First-principles data

compound & symmetry & theory & remark & excess enthalpy over a mechanical mixture of Pmm2 In2Al2NSb3 and Pmm2 In2Ga2NSb3 [meV per atom] \\
\hline
In2AlGaNSb3 & Pmm2, orthorhombic & PET-OMat-S (machine-learned potential) & doubtful: the cell and its end members may not have kept one structure & 36.66 \\